compound; space group; case; experimental value; theory; remark; result
ZrO2; C2/m; (010) surface, 16.3 Å film; ZrO2 (phase not stated): electron affinity 2.07 eV; vdW-DF3-opt1; -; electron affinity (EA) 2.90 eV
tetragonal LaPdGe₂Si(100) slab; I4mm; 6.7 Å film; -; DFT (PBEsol); -; mean density of states in a window of roughly ±0.2 eV centred on EF 0.588 states/eV per atom
monoclinic AuSbTe; C2/m; -; -; DFT (PBEsol); -; cell volume per atom 26.0 Å3/atom
tetragonal Au₂ZnAt₄(101) slab; I4̄2m; 17.1 Å film; -; HSEsol; -; calculated minimum direct energy gap 1.487 eV
AgAt; F-43m; -; -; HSE06 hybrid DFT; -; "calculated max. energy gap near EF 1.534 eV; calculated E_gap (HOMO-LUMO) 1.534 eV"
monoclinic TiNbCo₁₆; C2/m; -; -; mBEEF; doubtful; "mean density of states in a window of roughly ±0.4 eV centred on EF 0.635 states/eV per atom; spin polarisation of the electronic states near the Fermi level -52.17 %; maximum local spin moment 1.676 μB"
tetragonal Sc₄Rh₃Cu; P4/mmm; neutral nitrogen in an interstitial position, 32-atom cell, from the pure elements; -; r2SCAN+SOC; doubtful: it includes the strain energy of another functional's geometry; E_f -2.16 eV
ZrVSe4; P21; -; -; DFT (PBEsol); -; cell volume per atom 19.8 Å3/atom
orthorhombic WV₂IrO₈(100) slab; Imm2; 9.8 Å film; -; EV93; -; calculated band-gap energy 0.00 eV
cubic ScIrCoGa; F4̄3m; -; -; DFT (PBEsol); -; minimum optical phonon frequency ω_min at the Γ point (imaginary modes negative) 177.6 cm^-1
hexagonal Pt₆Pd₂Cu; P6̄m2; iridium substituting for platinum (next to 3 Pd and 9 Pt), 16.7% Ir; -; DFT (PBEsol); -; mean density of states in a window of roughly ±0.4 eV centred on EF 1.299 states/eV per atom
tetragonal MgV₂Rh₃(101) slab; P4/mmm; 10.9 Å film; -; SG4; -; work function φ 4.12 eV
Co2Pt2Cu; Imm2; (010) surface, 7.2 Å film; -; DFT (PBEsol); -; total magnetic moment per atom 0.85 Bohr magnetons per atom
PbSnS2; P3m1; Au substituting for Pb, 1 in 9; undoped PbSnS2 (Pnma): optical gap 1.05 eV; HSE06 hybrid DFT; -; "calculated max. energy gap near EF 0.322 eV; calculated E_gap (HOMO-LUMO) 0.000 eV"
monoclinic ordered AgCNTe₀.₂₅S₀.₇₅; Pm; -; -; r2SCAN meta-GGA; -; "directionally averaged hole effective mass (harmonic mean) 0.652 m_0; energy relative to the composition-weighted average of AgCNS and AgCNTe in their Pnnm forms 10.52 meV atom⁻¹"
tetragonal Ga₄GeSb₂Te(100) slab; I4̄2m; 6.0 Å film; -; HISS; -; electron affinity (EA) 4.36 eV
tetragonal TaRhNiCu(100) slab; I4̄m2; 5.7 Å film; -; SevenNet-l3i5 (machine-learned potential); -; surface energy 1.82 J m-2
ZrPd6Zn; P4/mmm; neutral Zn-on-Pd antisite (site 2 of 2), 32-atom cell, from the pure elements; -; r2SCAN+rVV10; -; E_f -0.51 eV
BaH2O7Br2; C2/c; neutral Br vacancy, 24-atom cell; -; r2SCAN+D3(BJ); -; "total spin moment ms of the cell 1 μB; maximum local spin moment 0.332 μB"
triclinic Pd₈Si₂S; P1̄; neutral silicon vacancy, 33-atom cell, from the pure elements; -; DFT (PBEsol); doubtful: it relaxed to a cell whose proportions differ from the given one's by over 8%; E_f 3.09 eV
NaSbSe2; C2/m; -; -; PBEsol+D3; doubtful; directionally averaged hole effective mass (harmonic mean) 0.654 m_0
monoclinic ZrSiP₂; Pm; -; -; DFT-LDA; doubtful: it includes the strain energy of another functional's geometry; formation energy per atom -0.86 eV atom⁻¹
stannite-type Cu₂CdSnTe₄; -; selenium substituting for tellurium, 1 in 16; -; r2SCAN+D3(BJ)-ATM; -; substitutional energy -0.28 eV
orthorhombic CrSeI; Pmmn; nanosheet, 1 layer; -; r2SCAN+rVV10+SOC; -; total magnetic moment per atom 1.00 Bohr magnetons per atom